First-principles data

Compound  Symmetry  Method  DOS at the Fermi level [per eV per atom]
La4GeAsI2  P2/m  r²SCAN+rVV10  0.49
Ti4CrAl3  P4/mmm  DFT (r2SCAN)  0.62
Mg3CuAu2  Cmmm  DFT (r2SCAN)  0.28
Mg6Pd5Au  Cmmm  DFT (r2SCAN)  0.36
Am4Pd3Cu  Pmm2  DFT (r2SCAN)  0.58
AgSe  Cmcm  r²SCAN+rVV10  0.34
Hf4NiC2  Cmcm  DFT (r2SCAN)  0.40
Ti6GaSb  Amm2  DFT (r2SCAN)  0.67
YPt2B2  C2/c  DFT (r2SCAN)  0.40
La8Sn5S  I-4  DFT (r2SCAN)  0.65
Ca2NiZn3Ga4  P-4m2  DFT (r2SCAN)  0.41
CuIn2  C2/c  DFT (r2SCAN)  0.34
W4MoCr  P4/mmm  DFT (r2SCAN)  0.50
HfCuIn  Cmcm  DFT (r2SCAN)  0.42
YbCu3Fe4O12  Im-3  r²SCAN+U  0.25
Cr3GaC2  P63/mmc  DFT (r2SCAN)  0.51
LaZn2  P63/mmc  DFT (r2SCAN)  0.45
Pd2Cu3Ag2  C2/m  DFT (r2SCAN)  0.28
CaAg2Au4Sn  R-3m  DFT (r2SCAN)  0.24
Y2Zr2GaSb  I4mm  DFT (r2SCAN)  0.85
Y6Fe  Pnma  DFT (r2SCAN)  0.77
Sr2PdZn7  P-4m2  DFT (r2SCAN)  0.48
AgGa3Al  Pmma  DFT (r2SCAN)  0.30
BaPdPtAl2  P4/nmm  DFT (r2SCAN)  0.56